DFT results

## monoclinic tantalum niobium molybdenum carbide (Ta4NbMo3C6) (Pm, No. 6)
PBE results
remark: doubtful: it includes the strain energy of another functional's geometry
ΔH_mix relative to Ta2Nb2C3 (R3m) and Ta2Mo2C3 (R3m): -43.91 meV per atom